Calculations on the adsorbed product of the step O-Ru(EtCp)* + H2O + H2O → O-Ru(OH)* + EtCpH + H2O (earlier: Ru(EtCp)(dmpd) binds at O-H and loses dmpd as Hdmpd; dmpd = 2,4-dimethylpentadienyl) on α-cristobalite SiO2(101) with 4.9 single silanols per nm² (coverage 0.61 per nm²) with r²SCAN on r²SCAN+rVV10 geometries (remark: the product may have lower forms) yield a shift of the vacuum level by the adsorbate (relative to the adsorbate-free surface) of -0.35 eV.
With r²SCAN on r²SCAN+rVV10 geometries, we obtain for reacted hexafluoroacetylacetone (enol) (split into C5HF6O2 (on Hf) and H (on O)) on F-terminated monoclinic HfO2(001) (7.6 bridging F/nm²) (surface coverage 0.95 nm⁻²) (remark: one of several forms of this termination; the surface is metastable, as it has a lower form; other products may be lower) a shift of the vacuum level by the adsorbate (relative to the adsorbate-free surface) of -0.48 eV.
Calculations on reacted BCl3 (split into BCl2F (with F from the slab, with no bond to the surface) and Cl (on Si)) on Si(111), with one F on each top Si atom (coverage 0.87 per nm²) with r²SCAN on r²SCAN+rVV10 geometries (remark: an idealized termination; other products may be lower) yield a shift of the vacuum level by the adsorbate (relative to the adsorbate-free surface) of -0.09 eV.